| formula | case | theory | remark | average BEC of Zr along a [e] | avg. Zr Born effective charge (BEC, bb component) [e] | average Born effective charge of Zr along the c axis [e] | average BEC of O along a [e] | avg. O Born effective charge (BEC, bb component) [e] | average Born effective charge of O along the c axis [e] |
|---|---|---|---|---|---|---|---|---|---|
| a (001) superlattice of perovskite BaTiO3 and BaZrO3 | 3 and 1 cation planes in turn, stress-free, space group Pmc21, pseudocubic axes a ≤ b | PBEsol on r²SCAN+rVV10 geometries | not checked against measurements | 6.30 | 6.30 | 6.87 | -2.80 | -2.80 | -3.07 |